Simulation summary

Task: estimate the r2SCAN+rVV10 result for a surface Hf atom (bonded to 6 O, and to C of the adsorbate; 1.1 Å below the adsorbate-free surface's top heavy atom) beside intact adsorbed CO on monoclinic HfO2(001) hydroxylated to 7.6 bridged OH groups/nm² (areal coverage of 0.95 per square nanometer).
Answer: shortest Hf–O bond length 1.99 angstrom, longest Hf-O bond distance 2.23 angstrom and hafnium–carbon bond distance to the adsorbate 2.52 angstrom

Q: What does PBEsol ΔSCF on r2SCAN+rVV10 geometries give for a surface Co atom (bonded to 9 Co, and to Ta of the adsorbate; 0.2 Å below the adsorbate-free surface's top heavy atom) beside the adsorbed product of the step TaCl5 → TaCl4* + Cl* on bare (0001)-oriented cobalt surface (areal coverage of 1.19 per square nanometer) (remark: its lab check passed, but had no case like this; the product may have lower forms; about the mean of a spin-split line)?
A: The Co 2p3/2 binding energy shift relative to the substrate peak is 0.29 eV.

Q: What does harmonic transition-state theory on RPBE//rev-vdW-DF2 give for the surface reaction HCOOH* → CHOH* + O* over Mo(110) in the presence of 2.3 adsorbed acac groups per nm² (1.75 nm² cell, acac: acetylacetonate) (remark: the layer has a lower arrangement that the search missed)?
A: The log10 of the reverse rate constant in s⁻¹ at 300 °C, per site at unit coverages is -0.6.

Q: What does B3LYP-D4/C-PCM with no outer waters give for aqueous [Bi(C2HO4)(H2O)6]²⁺ (dodecahedral, singlet, ligand bound by 2 carboxyl O, protonated at carboxyl O; ligand, in any protonation state: oxalate)?
A: The O–H bond length for the most positively charged H is 0.983 angstrom, the E_ZPE is 478.7 kJ mol⁻¹ and the coordination number of Bi is 8.

Task: estimate the r2SCAN+rVV10//rev-vdW-DF2 result for the reaction WO2Cl2* → WO2Cl* + Cl* on Si-terminated tetragonal WSi2(112) precovered with 18.5 W per nm² (1.24 nm² cell) (remark: the same calculation in rev-vdW-DF2 missed its lab check on clean surfaces' barriers; the surface itself rearranges; an adsorbed state may be short-lived; it may split as it lands; the layer is metastable).
Answer: ETS − EIS, with the adsorbed reactant as initial state 0.46 eV

Task: estimate the HISS result for the Li–S complex (Li_{i}–S_{O}) in low quartz (SiO2) (total magnetic moment 1 μB for q = 0 and 0 μB for q = -1) (remark: one charge is never the lowest (negative U); such barriers missed their lab check, and real ones can be far lower).
Answer: classical thermal barrier for electron capture from the 1D configuration-coordinate model, starting charge state 0 0.11 eV, Marcus barrier for electron capture in charge state 0 0.02 eV and activation barrier for capture of a hole at charge -1, Marcus model 1.90 eV

Q: What does HISS give for Al on Si's site next to In on Si's site in diamond cubic Si (space group Fd-3m) (net spin 0 μB at charge 0 and 1 μB at charge -1) (remark: such values missed their lab check)?
A: The vertical optical emission energy, conduction band to defect, charge 0 before capture is 0.33 eV, the vertical absorption energy for exciting an electron from the defect at charge -1 to the conduction band is 0.88 eV, the vertical luminescence energy for valence-band hole capture, initial defect charge -1 is 0.53 eV and the vertical photoionization energy for hole emission from charge state 0 is 1.09 eV.

Task: estimate the DD-PBE0 on HSE06 geometries result for the vacancy–Ta complex (Vac_{O}–Ta_{Hf}) in HfZrO4 (space group Pc) (polar orthorhombic phase, Hf and Zr in alternate (001) planes, charge -2, spin 1/2, on the O site with 1 Hf and 2 Zr at a mean 2.11 Å, about C1 symmetry, nucleus: Ta with 5 O at 2.04 to 2.38 Å and 1 Zr at 2.83 Å, part of the defect and with the most spin).
Answer: ∫(ρ↑ − ρ↓) dV over the atom's Voronoi cell 0.601 electrons